Compound, Symmetry, Functional, Volume [A^3/atom]
Heusler Ru2TiSn, "Fm-3m, cubic", "PET-OMat (a learned potential that was trained on PBE), at its own relaxed structure and not DFT's", 16